When Si (diamond structure, Fd-3m) is measured, the bulk modulus is 102 GPa (single crystal). According to PET-OMAD-S (machine-learned potential), hexagonal diamond Si (P63/mmc) has a compression modulus of 85 GPa.
At the DFT (PBEsol) level, V6CN2 (P312) shows a compression modulus of 283 GPa.
According to DFT (PBEsol), RbCsPb$_{2}$As$_{2}$ (C2/m) (remark: doubtful: it relaxed to a cell whose proportions differ from the given one's by over 8%) has a compression modulus of 25 GPa.
At the DFT (PBEsol) level, monoclinic Cs4HFBr2 (P2/m) shows a compression modulus of 13 GPa.
According to DFT (r2SCAN), PtPd5 (Cmmm) has a compression modulus of 199 GPa.
At the DFT (PBEsol) level, Y2Mn4Sn3Si (Amm2) (remark: not the ground state) shows a compression modulus of 105 GPa.
According to PET-MAD-S 1.6 (machine-learned potential), ScBiS$_{2}$ (P1) (remark: doubtful) has a compression modulus of 37 GPa.
At the PET-OMAD-S (machine-learned potential) level, ZrNiCuAl (F$\bar{4}$3m) shows a compression modulus of 139 GPa.
At the DFT (PBEsol) level, HfRhP (F$\bar{4}$3m) shows a compression modulus of 180 GPa.
At the PET-OMat-S (machine-learned potential) level, InGa$_{4}$P$_{2}$As$_{3}$ (R3m) shows a compression modulus of 62 GPa.
At the DFT (r2SCAN) level, Au$_{3}$TaSe$_{2}$Te$_{2}$ (Cmm2) shows a compression modulus of 32 GPa.
According to PET-OMat-S+D3(BJ) (machine-learned potential), Co$_{4}$Sb$_{3}$AsS$_{4}$ (P1) has a compression modulus of 136 GPa.